Simulation summary

rutile tin(IV) oxide by HSE06 hybrid DFT -> unit-cell parameter a 4.755 Å, lattice constant c 3.188 Å; vs observed: a = 4.738, c = 3.187 Å (tetragonal)
NbMoCo4 [P-6m2] by r2SCAN meta-GGA -> unit-cell parameter a 4.674 Å, lattice constant c 7.649 Å